DFT results

Within PBEsol, a (001)-oriented surface of SrZrO$_{3}$ (SZO) (Pnma) (thickness t = 11.5 Å) is found to have an electron affinity of 2.07 eV.

A neutral vacant Se site (next to 3 Sb) in a sheet of GeSb$_{2}$Se$_{2}$Te$_{2}$ (supercell size: 28 atoms) was studied in optB88-vdW (remark: doubtful), where its electron affinity equals 5.73 eV.

Within PBE+D3(BJ), an isolated sheet of Sn$_{3}$SSe$_{5}$ (Cm) (thickness 1 layer) (remark: doubtful) is found to have an electron affinity of 5.14 eV.

Within LDA, a sheet of SnGeSSe (Pmc21) (1 layer) (remark: doubtful) is found to have an electron affinity of 3.92 eV.